Computed values

| formula | case | theory | remark | length of the breaking N-Si bond in the transition state [Å] | modulus of the imaginary harmonic frequency of the transition structure on a rigid slab [1/cm] | net Bader charge of the adsorbate at the transition state [e] | ZPVE correction to the forward barrier height [eV] |
|---|---|---|---|---|---|---|---|
| decomposition of SiH3N(CH3)2* to N(CH3)2* + SiH3* on t-WSi2(112) with Si termination and a precoverage of 6.4 Br/nm² | 1.24 nm² surface supercell | rev-vdW-DF2 | the layer has a lower arrangement that the search missed; the surface itself rearranges | 2.35 | 85 | -0.48 | 0.04 |